Computed values

rhombohedral Na3AgMo2O8 (space group R-3m) by the study of doping limits (r²SCAN, against HSE06's band edges) → n-type pinning energy below the CBM 2.50 eV
tetragonal ordered Mg0.8Cd0.2S (space group I-4m2) by the study of doping limits (r²SCAN, against HSE06's band edges) → n-type pinning energy below the CBM -0.07 eV, Fermi-level limit for hole doping, measured upward from the top of the valence band 0.39 eV
orthorhombic GaSbS3 (space group Cmc21) by the study of doping limits (r²SCAN+rVV10, against HSE06's band edges) → n-type pinning energy below the CBM 0.86 eV
tetragonal IrTaO4 (space group I41md) by the study of doping limits (r²SCAN, against HSE06's band edges) → n-type pinning energy below the CBM 1.61 eV